Computed values

crystal	space group	system	functional	remark	result	measured
Al4YInN6	No. 8	-	DFT (PBEsol)	doubtful	mh* (harmonic average over directions) 1.633 mₑ	-
ordered MoSe0.5Te1.5	No. 156	-1.2% biaxial strain in the (0001) plane	DFT-LDA	-	mh* (harmonic average over directions) 1.682 mₑ	-
GeSiN2O	No. 9	+3% biaxial strain in the (010) plane	DFT (PBEsol)	-	mh* (harmonic average over directions) 3.175 mₑ; ⟨σ∥⟩ (tension positive) 8.015 GPa	-
Ge3Si3N8	Pm	-1.5% uniaxial strain along [100]	DFT (PBE)	doubtful	mh* (harmonic average over directions) 1.248 mₑ	-
ordered Mg0.2Zn0.8S	No. 160	-	DFT (PBE)	-	mh* (harmonic average over directions) 0.449 mₑ	-
AlGaMgO4	No. 74	-0.8% uniaxial strain along [100]	PBE+D4	-	mh* (harmonic average over directions) 1.655 mₑ	-
V2InLaO8	No. 119	-	DFT (PBE)	doubtful	mh* (harmonic average over directions) 3.791 mₑ	-
HfZrTi2O8	Cmm2	+1% uniaxial strain along [100], other dimensions held	DFT (PBEsol)	-	mh* (harmonic average over directions) 2.572 mₑ; strain energy 1.521 meV per atom; tension-positive uniaxial stress 4.182 GPa	-
GeZrO4	No. 11	+1% uniaxial strain along [010]	DFT (PBEsol)	doubtful	mh* (harmonic average over directions) 2.850 mₑ	-
MgSnO3	Pnma	-	r2SCAN meta-GGA	doubtful	mh* (harmonic average over directions) 2.000 mₑ	-
ordered ScGa0.5Al0.5O3	No. 187	-1% biaxial strain in the (0001) plane	r2SCAN meta-GGA	-	mh* (harmonic average over directions) 1.188 mₑ	-
ordered Sn0.25Si0.75O2	No. 10	-	PBEsol+D3(BJ)	-	mh* (harmonic average over directions) 1.331 mₑ	-
GeSc2Se2Te2	No. 119	+2.25% uniaxial strain along [100]	SCAN	-	mh* (harmonic average over directions) 0.408 mₑ	-
Al2Sc2GaYN6	No. 5	at 4 GPa	DFT (PBEsol)	-	mh* (harmonic average over directions) 0.471 mₑ	-
ordered Ge0.25Si0.75O2	No. 5	-1.5% uniaxial strain along [010]	RPBE	-	mh* (harmonic average over directions) 2.455 mₑ; strain energy 0.734 meV per atom; tension-positive uniaxial stress -0.749 GPa	-
MgScYO4	Aem2	at 6 GPa	r2SCAN meta-GGA	doubtful	mh* (harmonic average over directions) 2.666 mₑ	-
TaMg2ScO6	No. 25	-	DFT-LDA	doubtful	mh* (harmonic average over directions) 3.617 mₑ	-
HfMg4SiO8	No. 12	+2% uniaxial strain along [010], other dimensions held	DFT (PBE)	doubtful	mh* (harmonic average over directions) 3.985 mₑ	-
InNaF4	No. 166	-	DFT-LDA	doubtful	mh* (harmonic average over directions) 3.799 mₑ	-
Sr2GeMnO6	P-3m1	-	DFT (PBEsol)	not the ground state	mh* (harmonic average over directions) 2.814 mₑ; elastic constant C11 173.0 GPa; elastic constant C12 58.47 GPa; elastic constant C13 24.13 GPa; elastic constant C33 288.5 GPa; elastic constant C44 -24.56 GPa	-
K3GaF6 (potassium hexafluorogallate)	No. 225	-	r2SCAN meta-GGA	doubtful	mh* (harmonic average over directions) 5.459 mₑ	-
GeSSe	-	ultrathin sheet, on the lattice of SnSSe	DFT (PBE)	doubtful	mh* (harmonic average over directions) 1.615 mₑ	-
MgCd5S6	No. 8	-	r2SCAN meta-GGA	-	mh* (harmonic average over directions) 0.420 mₑ	-
hematite (iron sesquioxide)	-	+4.5% biaxial strain in the (0001) plane	r2SCAN meta-GGA	doubtful: the run may have ended in a false, metastable or unconverged electronic or spin state	mh* (harmonic average over directions) 2.193 mₑ; maximum atom-resolved spin moment 4.030 Bohr magnetons	unstrained Fe2O3 (α, corundum, R-3c): ordered moment 5 μB (for Fe, approximate, neutron diffraction)
Al3In2BN6	No. 156	-	optB88-vdW	doubtful: the gap is so narrow that the bands may be inverted	mh* (harmonic average over directions) 0.553 mₑ	-
elpasolite Cs2KInF6	Fm-3m	+3% shear strain between [110] and [001]	DFT (PBE)	doubtful	mh* (harmonic average over directions) 6.923 mₑ	-
ordered ZnS0.5Se0.5	No. 156	+0.5% biaxial strain in the (0001) plane	DFT (PBE)	-	mh* (harmonic average over directions) 0.320 mₑ; strain energy 0.436 meV per atom; ⟨σ∥⟩ (tension positive) 0.636 GPa	-
AgYCs2F6	No. 225	+1.5% biaxial strain in the (110) plane	DFT (PBE)	doubtful	mh* (harmonic average over directions) 2.438 mₑ	-
ordered CdS0.6Se0.4	No. 160	-	r2SCAN+rVV10	-	mh* (harmonic average over directions) 0.341 mₑ	-
Al3PAs2	Cmc21	-	rSCAN	-	mh* (harmonic average over directions) 0.370 mₑ	-
YSc2Ga2N5	Imm2	-	PW91	-	mh* (harmonic average over directions) 0.412 mₑ	-
ordered HfS0.5Se1.5	No. 156	-	rev-vdW-DF2	-	mh* (harmonic average over directions) 0.257 mₑ; GH 26.67 GPa; Hill-averaged Young's modulus 65.05 GPa; elastic constant C11 133.7 GPa; elastic constant C12 26.89 GPa	-